Computed values

DFT (r2SCAN) predicts that interstitial F next to interstitial H in monoclinic HfO2 in P21/c (charge 0, atom: F with 3 Hf at 2.11 to 2.46 Å and 6 O at 2.24 to 2.57 Å, part of the defect) has a ground-state q_Bader(F) of -0.79 e.